Task: estimate the PBEsol result for BaSrZrSnO6 in #216 (+2.4% biaxial strain in the (001) plane, other dimensions held).
Answer: total energy per atom referenced to zero strain 18.00 meV/atom and average in-plane stress (σxx + σyy)/2 (tensile > 0) 8.212 GPa

Task: estimate the rSCAN result for Ru in Fm-3m (remark: doubtful).
Answer: average electron speed at the Fermi level 7.111 10⁵ m/s

Task: estimate the TPSS result for Ga2AlSbAs2 in #119.
Answer: mh* (harmonic average over directions) 0.084 m_0

Q: What does MACE-MPA-0 (machine-learned potential) give for CaPbTi2O6 in #99?
A: The relative energy vs. the I4mm polymorph is 0.47 meV/atom.

Q: What does PBEsol give for FeIrPd2 in #225?
A: The magnetic moment is 0.8 μB per atom.

Q: What does PBE+D3(BJ) give for InAl2P3 in #156?
A: The mh* (harmonic average over directions) is 0.306 m_0.

Task: estimate the MACE-MPA-0 (machine-learned potential) result for CdHgZn2S4 in P3m1.
Answer: frequency of the lowest Γ-point optical mode (negative values denote imaginary frequencies) 27.89 cm^-1

Task: estimate the PBEsol result for ZrCoBi in #216 (-0.75% uniaxial strain along [110]).
Answer: total energy per atom referenced to zero strain 0.565 meV/atom and σ_uniaxial (tensile > 0) -1.230 GPa

Task: estimate the HSE06 result for ScGaAl2N4 in #8.
Answer: theoretical bandgap 4.2 eV

Q: What does PBE+D3 give for zinc-blende InAs in #216 (+2% uniaxial strain along [001])?
A: The total energy per atom referenced to zero strain is 1.160 meV/atom and the σ_uniaxial (tensile > 0) is 0.910 GPa.

Q: What does r²SCAN give for Hf5Nb3 in #6 (remark: doubtful: it includes the strain energy of another functional's geometry)?
A: The heat of formation is 0.2 eV atom⁻¹.

Q: What does PBEsol give for TaNbO5 in #6 (+1% uniaxial strain along [001])?
A: The theoretical bandgap is 1.9 eV.